Computed values

## K4V2O7 [C2/m]
r2SCAN results
effective mass of electrons: 5.20 m_0